First-principles data

Within r²SCAN, Y3Rh2Ga (space group P4/mmm) (remark: metallic, and in good metals electrons carry most of the heat) is found to have a bulk modulus divided by modulus of rigidity of 2.84, a longitudinal speed of sound of 4.44 km s⁻¹, a transverse wave speed cT of 2.17 km s⁻¹, a vm of 2.44 km s⁻¹, a Debye temperature (ΘD) of 264 K and a lower limit of lattice thermal conductivity of 0.64 W m⁻¹ K⁻¹.
hexagonal CaPt2B (space group P6222) was studied in r²SCAN (remark: metallic, and in good metals electrons carry most of the heat), where its bulk modulus divided by modulus of rigidity equals 3.24, its longitudinal speed of sound equals 4.26 km s⁻¹, its transverse wave speed cT equals 1.99 km s⁻¹, its vm equals 2.24 km s⁻¹, its Debye temperature (ΘD) equals 264 K and its lower limit of lattice thermal conductivity equals 0.72 W m⁻¹ K⁻¹.
cubic Hf3Ta3N (space group Fd-3m) was studied in r²SCAN (remark: metallic, and in good metals electrons carry most of the heat), where its bulk modulus divided by modulus of rigidity equals 2.73, its longitudinal speed of sound equals 4.18 km s⁻¹, its transverse wave speed cT equals 2.07 km s⁻¹, its vm equals 2.33 km s⁻¹, its Debye temperature (ΘD) equals 267 K and its lower limit of lattice thermal conductivity equals 0.69 W m⁻¹ K⁻¹.
rhombohedral La4YMg2 (space group R-3m) was studied in r²SCAN (remark: metallic, and in good metals electrons carry most of the heat), where its bulk modulus divided by modulus of rigidity equals 2.25, its longitudinal speed of sound equals 3.26 km s⁻¹, its transverse wave speed cT equals 1.72 km s⁻¹, its vm equals 1.93 km s⁻¹, its Debye temperature (ΘD) equals 178 K and its lower limit of lattice thermal conductivity equals 0.36 W m⁻¹ K⁻¹.
Within r²SCAN, tetragonal ScFe2Si2 (space group I4/mmm) (remark: metallic, and in good metals electrons carry most of the heat) is found to have a bulk modulus divided by modulus of rigidity of 2.13, a longitudinal speed of sound of 6.64 km s⁻¹, a transverse wave speed cT of 3.57 km s⁻¹, a vm of 3.99 km s⁻¹, a Debye temperature (ΘD) of 488 K and a lower limit of lattice thermal conductivity of 1.3 W m⁻¹ K⁻¹.
Within r²SCAN, monoclinic MgIn2F8 (space group C2/m) is found to have a bulk modulus divided by modulus of rigidity of 1.91, a longitudinal speed of sound of 5.29 km s⁻¹, a transverse wave speed cT of 2.94 km s⁻¹, a vm of 3.27 km s⁻¹, a Debye temperature (ΘD) of 421 K and a lower limit of lattice thermal conductivity of 1.2 W m⁻¹ K⁻¹.
Within r2SCAN+rVV10, orthorhombic Cs2RhOCl5 (space group Cmcm) is found to have a bulk modulus divided by modulus of rigidity of 2.07, a longitudinal speed of sound of 2.88 km s⁻¹, a transverse wave speed cT of 1.56 km s⁻¹, a vm of 1.74 km s⁻¹, a Debye temperature (ΘD) of 172 K and a lower limit of lattice thermal conductivity of 0.37 W m⁻¹ K⁻¹.
Within r2SCAN+U, monoclinic Sr2Fe(PO4)3 (space group C2/c) is found to have a bulk modulus divided by modulus of rigidity of 1.67, a longitudinal speed of sound of 5.61 km s⁻¹, a transverse wave speed cT of 3.24 km s⁻¹, a vm of 3.59 km s⁻¹, a Debye temperature (ΘD) of 457 K and a lower limit of lattice thermal conductivity of 1.2 W m⁻¹ K⁻¹.